Calculated properties

According to harmonic transition-state theory on RPBE//rev-vdW-DF2, the reaction Ru(PhEt)(chd)* → Ru(cyclo[C(CH2CH2)CHCHCHCHCH])(chd)* + H* on Ru(10-15) precovered with 1.2 PhEt per nm² (1.69 nm² cell, PhEt: ethylbenzene, chd: 1,3-cyclohexadiene) (remark: an adsorbate's ring lies on the surface, and has nearly left its metal; may be too fast, as any rise to the separated fragments isn't counted) has a log10 of the forward rate constant in s⁻¹ (200 °C) of 0.8, a log10 of the forward rate constant in s⁻¹ (300 °C) of 2.8 and a log10 of the forward rate constant in s⁻¹ (400 °C) of 4.3.
At the r2SCAN on HSE06 geometries level, a tantalum substitutional on hafnium neighboring a zirconium substitutional on hafnium in hafnium oxide (Pca21) (charge 0, spin 1/2, about C1 symmetry, nucleus: O with 3 Hf at 2.03 to 2.14 Å, 3.47 Å from the atom with the most spin) (remark: the electron may be partly the host's own; in a test radical the isotropic part was over 25% off the all-electron value) shows an isotropic ¹⁷O hyperfine coupling a of -7.42 MHz and an axial ¹⁷O hyperfine coupling b (A∥ = a + 2b) of -1.10 MHz.